DFT results

LDA gives Ga-substituted rutile TiO2 (8-f.u. supercell, 2 Ga_Ti, 1 oxygen vacancy) (most stable structure found, P1 symmetry, monodomain (110) film epitaxially constrained to RuO2, axes referred to ideal rutile with a ≤ b, evaluated at fixed strain and 0 K) (remark: the same calculation in r2SCAN+rVV10 missed its lab check; for one orientation of the dopants; the cell is polar, so this may be a frozen ferroelectric's response; r2SCAN+rVV10 missed a lab check of how strain shifts anatase's soft mode; undoped rutile TiO2 comes out much too soft) an induced out-of-plane polarisation at a field of 1 MV/cm, in the softer sense of 8.80 μC/cm2 and an energy density ∫E dP on charging to 1 MV/cm in the softer of the two out-of-plane directions of 4.94 J/cm³. PBEsol predicts that Ba-alloyed SrTiO3 perovskite with 3 Ba on the Sr sublattice per 4 formula units (lowest arrangement found, (001) film at 0% biaxial strain, space group Pm, pseudocubic axes a ≤ b, single domain at 0 K and fixed strain) (remark: the same calculation in r2SCAN+rVV10 missed its lab check; for one orientation of the dopants; seems to include a switch that may be irreversible; the cell is polar, so this may be a frozen ferroelectric's response; r2SCAN+rVV10 missed a lab check of how strain shifts anatase's soft mode; omits the quantum motion that keeps real SrTiO3 non-polar) has an induced out-of-plane polarisation at a field of 1 MV/cm, in the softer sense of 43.92 μC/cm2 and an energy density ∫E dP on charging to 1 MV/cm in the softer of the two out-of-plane directions of 3.77 J/cm³. LDA gives Mg-substituted rutile TiO2 (8-f.u. supercell, 1 Mg_Ti, 1 oxygen vacancy) (most stable structure found, P1 symmetry, monodomain (110) film epitaxially constrained to IrO2, axes referred to ideal rutile with a ≤ b, evaluated at fixed strain and 0 K) (remark: the same calculation in r2SCAN+rVV10 missed its lab check; functionals disagree on whether it's polar; for one orientation of the dopants; the cell is polar, so this may be a frozen ferroelectric's response; r2SCAN+rVV10 missed a lab check of how strain shifts anatase's soft mode; undoped rutile TiO2 comes out much too soft) an induced out-of-plane polarisation at a field of 1 MV/cm, in the softer sense of 5.47 μC/cm2 and an energy density ∫E dP on charging to 1 MV/cm in the softer of the two out-of-plane directions of 2.72 J/cm³. PBEsol predicts that TiO2 in the rutile structure with Hf occupying 1 of the Ti sites in 8 formula units (fully strained epitaxial (101) film on MoO2, P1 phase, ideal rutile axes, monodomain, T = 0 K, fixed strain) (remark: the same calculation in r2SCAN+rVV10 missed its lab check; for one orientation of the dopants; the cell is polar, so this may be a frozen ferroelectric's response; r2SCAN+rVV10 missed a lab check of how strain shifts anatase's soft mode; undoped rutile TiO2 comes out much too soft) has an induced out-of-plane polarisation at a field of 1 MV/cm, in the softer sense of 15.57 μC/cm2 and an energy density ∫E dP on charging to 1 MV/cm in the softer of the two out-of-plane directions of 6.69 J/cm³.